Task: estimate the r2SCAN result for Sc3C2Sb in P6_3/mmc, no. 194.
Answer: calculated VBM–CBM gap 0.00 eV